Simulation summary

With GGA-PBEsol, we obtain for CuBaGaF6 (P312) (remark: doubtful: it includes the strain energy of another functional's geometry) a formation energy of -2.6 eV per atom. With PET-OMAD-S (machine-learned potential), we obtain for monoclinic ordered Si0.1Ge0.9 (#8) an atomic volume of 22 Å³ per atom.